Calculated properties

Zn3Sn(CN2)4 in C2 by r2SCAN meta-GGA → net magnetization 0.00 Bohr magnetons per atom
AgIr(SO4)2 in C2/m by HSE06 hybrid DFT → net magnetization 0.00 Bohr magnetons per atom